Computed values

We ran r²SCAN with hybrid band edges on the a-Hf0.8Al0.2O1.9/4H-SiC insulator-semiconductor interface (remark: a learned potential made the glass) and found that its valence band offset (hole barrier) is 2.17 eV.